Calculated properties

* VPdAu6 (space group C2/m): DFT-r2SCAN atomic volume 17.0 Å³/atom
* Ta2Cu2C (space group R-3m): SevenNet-l3i5 (machine-learned potential) lowest zone-center optical phonon frequency (negative if imaginary) 81.04 cm-1
* PdAl2F5 (space group P4/mmm): OFR2 (remark: doubtful: it includes the strain energy of another functional's geometry) ΔHf -1.12 eV per atom
* NbW2Mo8 (space group C2/m), biaxially strained by +1.2% in the (001) plane: DFT-r2SCAN atomic volume 16.1 Å³/atom